DFT results

Crystal; Symmetry; Case; Functional; Remark; Result
bare (0001)-oriented α-Al₂O₃ substrate; -; ordered monolayer of the alcohol C12H26O (R-OH → RO* + H*, R = dodecyl, H* on a surface anion), coverage 2.56 molecules nm⁻², 1 per surface cell; rev-vdW-DF2; "this kind of calculation missed its lab check; such changes were mostly too negative"; change in work function on coating (the step in the vacuum level, with no band bending) 0.82 eV
antipolar orthorhombic Hf₀.₅Zr₀.₅O₂ (Pbca) with 6.25 cat.% Y, 6.25 cat.% Sc and charge-compensating oxygen vacancies (3.12% of O sites); -; fully relaxed, single Hf₁₄Zr₁₄Y₂Sc₂O₆₂ SQS; DFT-LDA; not checked against measurements; "shortest edge of the pseudocubic cell 5.008 Å; middle edge of the pseudocubic cell 5.045 Å; longest edge of the pseudocubic cell 5.174 Å"
one Rh atom on free-standing monolayer 1T-HfSe2 with two Se vacancies, one in each face and as close as they can be; -; -; RPBE on r2SCAN+rVV10 geometries; "not checked against measurements; the empty opening is metastable; assumes that the spin changes freely; leaving the opening costs more"; barrier to pass through the sheet from where it lands 1.33 eV
monoclinic Ga₂O₃; -; complex of N at the O position and F at the O position, charge +1, spin 1/2, on the O site with 3 Ga at a mean 1.91 Å and the O site with 3 Ga at a mean 1.87 Å, about C1 symmetry, nucleus: Ga with 4 O at 1.83 to 1.89 Å, 3.41 Å from the atom with the most spin; r2SCAN on HSE06 geometries; -; "quadrupole coupling eQVzz/h of ⁶⁹Ga 19.1 MHz; net spin on the atom (in its Voronoi cell) -0.001 electrons"
Co(tmeda) adsorbed on Si-terminated CoSi2(111); -; tmeda: tetramethylethylenediamine; RPBE//rev-vdW-DF2; the same calculation in rev-vdW-DF2 missed its lab check; formation energy (against Co(s), CH4(g), NH3(g) and H2(g)) 6.59 eV
aqueous half-reaction [Cu(C2O4)(H2O)4] + e⁻ ⇌ [Cu(C2O4)(H2O)]⁻ + 3 H2O; -; ligand, in any protonation state: oxalate; PBE0-D3(BJ)/SMD//B3LYP-D4 with 12 explicit outer waters; the method's mean absolute error on like measurements is 0.19 V; standard reduction potential vs SHE -0.05 V
B-Nb₂O₅; -; Ru at the Nb position; DD-RSH-CAM; -; lowest stable charge -3 e
single Pd atom on free-standing ML h-BN with an B-rich 5-7 tilt grain boundary (B-B bonds, misorientation 21.8°); -; -; rev-vdW-DF2 on r2SCAN+rVV10 geometries; not checked against measurements; "barrier to pass through the sheet from where it lands (from above) 3.72 eV; barrier to pass through the sheet from where it lands (from below) 3.35 eV"
gas-phase reaction [BaH2]2 → 2 BaH2; -; -; CCSD(T)//PBE0-D3(BJ); not checked against measurements; dissociation enthalpy at 298 K 231.4 kJ/mol
SiH₃-H + CH3CO3H reaction (Si–H oxidation, aqueous); -; 3 extra explicit waters, c(etchant) = 1 mol/L, oxidation in one step; PBE0-D3(BJ)/SMD//B3LYP-D4; this method missed its lab check; "Gibbs energy of the reactant complex relative to the separated reactants (25 °C) 21.9 kJ/mol; Gibbs energy of the transition state relative to the separated reactants (Si-O forms, H-O forms, Si-H breaks, O-O breaks and H transfer, 25 °C) 118.4 kJ/mol; Gibbs energy of the product complex relative to the separated reactants (25 °C) -397.1 kJ/mol"
rock salt AlN with Ga on 33.3% of the cation sites; -; stress-free, one quasi-random Al32Ga16N48 cell; GGA-PBEsol; the same calculation in r2SCAN+rVV10 missed its lab check; energy relative to the wurtzite phase 463.6 meV per formula unit
gas-phase reaction SbH2(iBu) → SbH2 + iBu; -; -; a collision-limit estimate on ωB97M(2)//PBE0-D3(BJ); not checked against measurements; "log10 of an upper bound on the high-pressure rate constant in s⁻¹ (200 °C) -7.0; log10 of an upper bound on the high-pressure rate constant in s⁻¹ (300 °C) -2.5; log10 of an upper bound on the high-pressure rate constant in s⁻¹ (400 °C) 0.7"
TiN (100), bare; -; "Mo(C6H6)2 adsorbed on a full inhibitor layer of acetylacetone (enol) (bound by Hacac → C5H7O2* + ½ H2; 3.4 per nm²), less one molecule per cell,, A = 1.78 nm² per cell"; rev-vdW-DF2//r2SCAN+rVV10; "not checked against measurements; a structure isn't fully relaxed; its electronic state is in doubt"; molecular adsorption energy (negative if bound) -0.44 eV
reaction RuO₂Br₂(g) + e⁻ → RuO₂Br(g) + Br⁻(g); -; -; r2SCAN-D4//ωB97X-D3(BJ); not checked against measurements; thermochemical threshold energy at 0 K -1.19 eV
monoclinic Hf₀.₅Zr₀.₅O₂ (P21/c) with Al on 6.25% of its metal sites, 1.56% of its O sites vacant as charge compensation and an extra 3.12% vacant without it; -; fully relaxed, single Hf₁₅Zr₁₅Al₂O₆₁ SQS; r2SCAN+rVV10; not checked against measurements; "shortest edge of the pseudocubic cell 5.096 Å; middle edge of the pseudocubic cell 5.163 Å; longest edge of the pseudocubic cell 5.257 Å"
BHBr₂(ads) → BBr₂(ads) + H(ads) on the Mo(321) surface; -; -; harmonic transition-state theory on rev-vdW-DF2; this method missed its lab check on barriers; "log10 of the forward rate constant in s⁻¹ (200 °C) 8.3; log10 of the forward rate constant in s⁻¹ (300 °C) 9.2; log10 of the forward rate constant in s⁻¹ (400 °C) 9.8; log10 of the backward rate constant in s⁻¹ (300 °C, per site at unit coverages) 9.5; log10 of the reaction probability per collision from the gas (300 °C) 0.0"
an O vacancy with added 2 H near the interface of amorphous SiO2 on amorphous InGaZnO4 (model 2); -; 5.7 Å into the amorphous SiO2 from interface 1; r²SCAN; "one site in one model; the passivant doesn't stay bonded at the defect; includes a wider rearrangement of the stack; its depth differs with its charge; not checked against measurements"; "binding energy (positive if bound) relative to 2 separate atoms of interstitial H 5.0 Å into the amorphous SiO2 (Fermi level at the VBM of amorphous InGaZnO4) -0.39 eV; binding energy (positive if bound) relative to 2 separate atoms of interstitial H 5.0 Å into the amorphous SiO2 (Fermi level at mid-gap of amorphous InGaZnO4) -0.39 eV"
bare TiSi₂ (001) substrate (C54 phase); -; "surface Ti atom (bonded to 2 H and 8 Si, and to Si of the adsorbate; 0.1 Å above the adsorbate-free surface's top heavy atom) beside reacted trisilylamine (split into H8NSi3 (on Si and Ti) and H (on Si and Ti)), adsorbed at a surface density of 0.64 × 10¹⁴ per cm²"; r2SCAN on r2SCAN+rVV10 geometries; "the thin slab distorts; the surface is metastable, as it has a lower form; other products may be lower"; "Bader charge of Ti (ground state) 1.30 e; Bader charge of Ti (with the core hole, counting its charge) 0.90 e"
amorphous Ga-Zn-O with Ga:Zn = 1:2; -; "O atom (bonded to 1 Ga and 2 Zn; 3.17 Å from the defect) at an O vacancy holding one H (charge -1; as H on metal; the missing O was bonded to 4 Zn; nearest metals Zn at 1.6 Å, Zn at 1.8 Å, Zn at 1.9 Å, Zn at 2.1 Å and Zn at 2.9 Å)"; LAK on r2SCAN geometries; "such values missed their lab check; a learned potential made the glass; it may ionize in a larger cell; metals trap two of the electrons, and in HSE06 such forms are almost never as stable as charge +1"; quadrupole coupling C_Q of ¹⁷O 2.93 MHz
gas-phase reaction SbCl2(OiPr) → SbCl2 + OiPr; -; -; ωB97M(2)//PBE0-D3(BJ); not checked against measurements; bond dissociation enthalpy at 298 K 323.2 kJ/mol
fluorinated rutile SnO2(110), with 4.7 terminal F and 4.7 bridging F per nm²; -; etch step *SnF + *O + HF(g) + HF(g) → *SnF-F + *O-H + HF(g) (HF splitting its H-F bond over SnF and O, with a second HF as the proton's relay), simulation cell of 1.29 nm²; HSE06-D3(BJ)//r2SCAN+rVV10; sensitive to the slab's thickness; "calculated gap of the thin slab with its surface states (before the step) 3.25 eV; highest occupied level of the slab (before the step, relative to vacuum) -10.97 eV; lowest unoccupied level of the slab (before the step, relative to vacuum) -7.72 eV"
alpha-quartz SiO2; P3221; Ge on Si's site next to interstitial O, charge +1, spin 1/2, about C1 symmetry, nucleus: Si with 4 O at 1.61 to 1.64 Å, 3.22 Å from the atom with the most spin; HSE; the isotropic part lacks core polarization; "isotropic ²⁹Si hyperfine coupling a -0.34 MHz; axial ²⁹Si hyperfine coupling b (A∥ = a + 2b) -0.36 MHz"
polar orthorhombic (Pca21) Hf0.5Zr0.5O2 with Cd on 9.38% of the cation sites and compensating vacancies on 4.69% of the O sites; -; stress-free, one quasi-random Zr15Hf14Cd3O61 cell, lowest unconstrained path found for polarization reversal in 32 formula units; r2SCAN+rVV10; "not checked against measurements; the polar phase is strongly distorted; a more distorted form of the stress-free polar phase is lower; the saddle is unconfirmed"; switching barrier 77.9 meV per formula unit
Au₃Cd; Pm3̄m, #221; -; PBEsol + Boltzmann transport with electron-phonon scattering; the same calculation in r2SCAN missed its lab check on Hall coefficients for a constant mean free path; "ordinary weak-field Hall coefficient at 295 K (negative if electron-like) -0.567 ×10⁻¹⁰ m³/C; phonon-limited Hall mobility at 295 K 10 cm²/(V s)"